Computed values

When the 121Sb Mössbauer parameters of O₂SbV in C2/m is calculated with r2SCAN, the Sb isomer shift relative to InSb is -5.30 mm/s, the quadrupolar coupling constant at the Sb nucleus is -16.38 mm/s, the Sb-site Vzz is 37.4 ×10²¹ V/m² and the electric field gradient asymmetry η at the antimony nucleus is 0.01.
When the 121Sb Mössbauer parameters of As₃La₆P₂Sb in C2/m is calculated with r2SCAN+rVV10, the Sb isomer shift relative to InSb is 0.92 mm/s, the quadrupolar coupling constant at the Sb nucleus is 0.29 mm/s, the Sb-site Vzz is -0.66 ×10²¹ V/m² and the electric field gradient asymmetry η at the antimony nucleus is 0.75.